According to DFT-r2SCAN, Mg3CdZn4Te8 (P3m1) has an electron band mass of 0.14 m₀.
At the r2SCAN-L level, Al3La2Pt (R-3m, #166) (at p = 0.5 GPa) shows an electronic density of states near the Fermi level (within about 0.2 eV) of 0.528 states/eV per atom.
According to DFT-r2SCAN, AsGa2In3Sb4 (R3m, #160) (-1.5% strain applied along the [0001] axis) has a lattice parameter along the a axis of 4.471 Å, a c-axis lattice parameter of 53.81 Å, a mass density of 5.593 g/cm3, a mean NN distance of 2.659 Å, a d_min(In–first shell) of 2.699 Å and a longest In–neighbour distance in the first coordination sphere of 2.823 Å.
According to DFT-HSE06, In4Ga2NPSb4 (Pmm2) has a calculated band gap of 0.00 eV.
At the AM05 level, Cs2MgH4 (I4/mmm) (+1.6% uniaxial strain along [100], other dimensions held) (remark: without LO-TO splitting) shows a highest optical phonon frequency at Γ of 989 cm-1.
At the DFT-PBEsol level, orthorhombic barium silicide (Pnma, #62) ((010) biaxial strain, ε = -1.6%) shows a ΔE vs. the undeformed cell of 3.020 meV atom⁻¹ and a mean in-plane stress σ∥ (positive = tensile) of -1.126 GPa.
According to DFT-HSE06, Al7As2InN5P (Pm, #6) has an electron band mass of 0.27 m₀.
According to DFT-HSE06, CaPd2As3P (Imm2) has a heat of formation of -0.51 eV/atom.